Calculated properties

ωB97M-V//ωB97X-D3(BJ) run on formation of the Cl⁺ fragment ion from gaseous SnHCl3⁺ by neutral loss of SnHCl2 (remark: not checked against measurements) finished: dissociation energy at 0 K = 5.76 eV
ωB97M-V//ωB97X-D3(BJ) run on gas-phase dissociation Ti(C5Me5)⁻ → Ti + C5Me5⁻ (remark: not checked against measurements; a ground state's spin is unsure) finished: dissociation energy at 0 K = 2.44 eV
ωB97M-V//ωB97X-D3(BJ) run on the gas-phase dissociation SnH2(OH)⁺ → SnH(OH) + H⁺ (remark: not checked against measurements) finished: dissociation energy at 0 K = 7.51 eV
ωB97M-V//ωB97X-D3(BJ) run on GeCl2(NH2)2⁻(g) → GeCl2(NH2)⁻(g) + NH2(g) (remark: not checked against measurements) finished: dissociation energy at 0 K = 1.40 eV